a SrCl$_2$(111) [Fm$\bar{3}$m]/AgGaSe$_2$(110) [I$\bar{4}$2d] junction was studied in r²SCAN+rVV10, where its W$_{sep}$ equals 0.267 J/m², its closest atomic contact across the interface equals 2.39 angstrom and its interface dipole equals -0.618 eV.
Within r²SCAN+rVV10, a ZrN(100) [Fm$\bar{3}$m]/Ti$_3$Al(10$\bar{1}$0) [P6$_3$/mmc] junction is found to have a W$_{sep}$ of 2.74 J/m², a closest atomic contact across the interface of 2.11 angstrom and a junction contact potential of -1.37 eV.
Within r²SCAN+rVV10, a NbRh$_3$(100) [Pm$\bar{3}$m]/CaS(100) [Fm$\bar{3}$m] junction (remark: this method failed a lab check: work of separation) is found to have a W$_{sep}$ of 1.78 J/m².
Within r²SCAN+rVV10, a MgF$_2$(100) [P4$_2$/mnm]/GaO$_2$H(100) [Pnma] junction is found to have a W$_{sep}$ of 1.58 J/m², a closest atomic contact across the interface of 2.05 angstrom and an interface dipole of 0.437 eV.
Within r²SCAN+rVV10, a CrB(010) [Cmcm]/ZnSe(110) [F$\bar{4}$3m] junction (remark: this method failed a lab check: work of separation) is found to have a W$_{sep}$ of 1.90 J/m².
a Li$_2$S(110) [Fm$\bar{3}$m]/ZnGeAs$_2$(101) [I$\bar{4}$2d] junction, fit 2 was studied in r²SCAN+rVV10, where its W$_{sep}$ equals 0.587 J/m², its closest atomic contact across the interface equals 2.32 angstrom and its interface dipole equals -0.740 eV.
Im-3m W(110) on F-43m ZnS(110) was studied in r²SCAN+rVV10 (remark: this method failed a lab check: work of separation), where its W$_{sep}$ equals 2.10 J/m².
Within r²SCAN+rVV10, a CaTiO$_3$(001) [Pnma]/AlP(110) [F$\bar{4}$3m] junction is found to have a W$_{sep}$ of 1.72 J/m², a closest atomic contact across the interface of 1.82 angstrom and an interface dipole of -2.28 eV.